compound; system; method; remark; segregation energy at the most stable site, relative to the most stable site in bulk Cu (negative = bound) [eV]
Al-doped Σ3 (111)[11̄0] coherent twin grain boundary of fcc Cu; 1.51 solute atoms per nm²; RPBE; "the same calculation in r2SCAN missed its lab check; the solute's site lies off the boundary plane"; 0.00